Task: estimate the DFT (r2SCAN) result for La8 N1 P3 S3 [R3̄m].
Answer: unit-cell edge length a 8.375 Å, unit-cell edge length c 20.30 Å, crystallographic density D_x 5.309 g/cc, average nearest-neighbor distance 2.834 Å and average distance d_avg from P to the 6 nearest atoms 2.941 Å

Q: What does DFT (r2SCAN) give for W_Re in Re1 S1 Te1 [F4̄3m] (1 of 16 replaced)?
A: The unit-cell edge length a is 10.14 Å, the ⟨d⟩ from the doped site to its 3 NNs is 2.341 Å and the relative variation of the volume per atom is 0.109 %.

Task: estimate the DFT (r2SCAN) result for Mg6 O8 V1 Zn1 [P4/mmm].
Answer: unit-cell edge length a 4.238 Å and unit-cell edge length c 8.446 Å

In experiments on Nb (Im-3m), a = 3.301 Å (bcc, 298 K).
Task: estimate the DFT (r2SCAN) result for Nb [Im-3m].
Answer: unit-cell edge length a 3.304 Å

Q: What does r2SCAN+D3(BJ) give for Ta substituting for Hf (site 3 of 4) in Hf4SSe7 [Pm] (1 in 8)?
A: The unit-cell edge length a is 6.422 Å, the lattice parameter b is 3.709 Å, the unit-cell edge length c is 12.35 Å, the ⟨d⟩ from the doped site to its 6 NNs is 2.579 Å and the relative variation of the volume per atom is -1.735 %.

Task: estimate the DFT (r2SCAN) result for As substituting for Sb in Zr6IrSb2 [P-62m] (16.7% As).
Answer: unit-cell edge length a 7.828 Å, unit-cell edge length c 3.657 Å, ⟨d⟩ from the doped site to its 9 NNs 2.927 Å and relative variation of the volume per atom -1.413 %

Q: What does DFT (r2SCAN) give for P_C in C1 N3 Nb3 Ti1 [Pm3̄m] (1 of 4 replaced)?
A: The unit-cell edge length a is 4.447 Å, the ⟨d⟩ from the doped site to its 6 NNs is 2.429 Å and the relative variation of the volume per atom is 3.737 %.

Q: What does DFT (r2SCAN) give for Mg1 Pd14 Sb1 [P4/mmm]?
A: The unit-cell edge length a is 5.598 Å and the unit-cell edge length c is 7.790 Å.

Task: estimate the DFT (r2SCAN) result for Sc7CoCl12 [R-3].
Answer: unit-cell edge length a 13.23 Å and unit-cell edge length c 9.248 Å

Task: estimate the DFT (r2SCAN) result for Cu3Sn [P63/mmc].
Answer: unit-cell edge length a 5.507 Å and unit-cell edge length c 4.276 Å

Task: estimate the DFT (r2SCAN) result for ordered LaCuGe₀.₅Sn₀.₅ [P6̄m2].
Answer: unit-cell edge length a 4.437 Å, unit-cell edge length c 8.321 Å, crystallographic density D_x 6.979 g/cc, average nearest-neighbor distance 2.790 Å and separation of the closest pair of atoms 2.562 Å

Task: estimate the DFT (r2SCAN) result for Mg1 Mn2 Rh3 [P4/mmm].
Answer: unit-cell edge length a 3.034 Å and unit-cell edge length c 9.200 Å

Q: What does hybrid DFT (HSE06) give for Ag1 La1 Se1 Sr1 Te2 [Cmcm]?
A: The unit-cell edge length a is 4.496 Å, the lattice parameter b is 14.66 Å and the unit-cell edge length c is 11.23 Å.

Q: What does DFT (r2SCAN) give for Zr_Ti in TiO₂-II (1 of 16 replaced)?
A: The unit-cell edge length a is 4.577 Å, the lattice parameter b is 5.529 Å, the unit-cell edge length c is 4.913 Å, the ⟨d⟩ from the doped site to its 6 NNs is 2.087 Å and the relative variation of the volume per atom is 1.374 %.

Q: What does DFT (r2SCAN) give for B1 Ni6 Si2 [P31m]?
A: The unit-cell edge length a is 6.074 Å and the unit-cell edge length c is 2.816 Å.

Q: What does DFT (r2SCAN) give for Sn_Mo in gamma-MoC (1 of 18 replaced)?
A: The unit-cell edge length a is 2.930 Å, the unit-cell edge length c is 2.824 Å, the ⟨d⟩ from the doped site to its 6 NNs is 2.338 Å and the relative variation of the volume per atom is 1.497 %.

Q: What does DFT (r2SCAN) give for Ti-site vanadium in Si2 Ti1 Zr2 [P4/mbm] (1 of 6 replaced)?
A: The unit-cell edge length a is 6.832 Å, the unit-cell edge length c is 3.762 Å, the ⟨d⟩ from the doped site to its 4 NNs is 2.683 Å and the relative variation of the volume per atom is -0.704 %.

Task: estimate the DFT (r2SCAN) result for Nb1 Ti2 Zn1 [I4/mmm].
Answer: unit-cell edge length a 3.966 Å, unit-cell edge length c 8.322 Å, crystallographic density D_x 6.446 g/cc, average nearest-neighbor distance 2.804 Å and separation of the closest pair of atoms 2.804 Å

Q: What does DFT (PBEsol) give for a film with its surfaces parallel to the (010) planes of S2 Si1 (film thickness ~12 Å)?
A: The unit-cell edge length a is 5.732 Å, the lattice parameter b is 5.828 Å, the average nearest-neighbor distance is 2.088 Å and the thickness between the outermost atoms is 10.76 Å.

Experimentally, V2AlC (P63/mmc) has a = 2.91, c = 13.1 Å (MAX phase, single crystal).
Q: What does DFT (r2SCAN) give for V₂AlC MAX phase [P6₃/mmc]?
A: The unit-cell edge length a is 2.887 Å and the unit-cell edge length c is 13.12 Å.

Task: estimate the DFT (r2SCAN) result for Bi_Te (site 2 of 4) in Ba1 Cu6 Se1 Te6 [P2] (x_Bi = 8.33%).
Answer: unit-cell edge length a 6.975 Å, lattice parameter b 6.985 Å, unit-cell edge length c 7.011 Å, ⟨d⟩ from the doped site to its 3 NNs 2.716 Å and relative variation of the volume per atom 0.174 %

Task: estimate the DFT (r2SCAN) result for Pb_Ge in Ge1 Ir2 La1 P1 [Cmme] (1 of 6 replaced).
Answer: unit-cell edge length a 5.901 Å, lattice parameter b 5.908 Å, unit-cell edge length c 10.32 Å, ⟨d⟩ from the doped site to its 4 NNs 2.701 Å and relative variation of the volume per atom 1.952 %

Q: What does r2SCAN+rVV10 give for Fe_S (site 4 of 8) in As1 S2 [P2₁] (1 of 16 replaced)?
A: The unit-cell edge length a is 7.390 Å, the lattice parameter b is 9.812 Å, the unit-cell edge length c is 8.056 Å, the average nearest-neighbor distance at the doped site is 2.251 Å and the relative variation of the volume per atom is 2.213 %.

Task: estimate the DFT (r2SCAN) result for Ag3 Al2 Ni3 [Pmm2].
Answer: unit-cell edge length a 4.309 Å, lattice parameter b 5.459 Å, unit-cell edge length c 4.679 Å, crystallographic density D_x 8.352 g/cc, average nearest-neighbor distance 2.611 Å and average distance d_avg from Ni to the 12 nearest atoms 2.684 Å